InAlSb2 (space group P-4m2); r2SCAN+rVV10; volume per atom: 31.8 Å^3/atom
AgMg2InSe4 (space group #31); r2SCAN+rVV10; volume per atom: 26.8 Å^3/atom
Cu8Mn7SnO16 (space group P-1); r2SCAN+U; volume per atom: 11.9 Å^3/atom
CdAs2 (space group #98); r2SCANh; volume per atom: 25.3 Å^3/atom